[r2SCAN meta-GGA] InZnBa3 (space group Pmc2_1, no. 26) (remark: the magnetic order is undecided): largest atomic moment = 0.07 μB, magnetisation = 0.01 T, size of the spin polarisation at Fermi level = 8 %
[vdW-DF-cx] AlIn3Sc4 (space group P4/mmm, no. 123) (remark: the magnetic order is undecided): largest atomic moment = 0.30 μB, magnetisation = 0.00 T, size of the spin polarisation at Fermi level = 0.00 %, lead of parallel spins over the best other order = -3 meV per magnetic atom